First-principles data

As measured, unstrained CdIn2S4 (Fd-3m) has a band gap of 2.28 eV (300 K, indirect, absorption). With HSE06+D3, we obtain for cadmium indium sulfide (CdIn$_2$S$_4$) (R$\bar{3}$m) (constrained to the CdBi$_2$S$_4$ lattice) a theoretical band gap E$_g$ of 1.58 eV.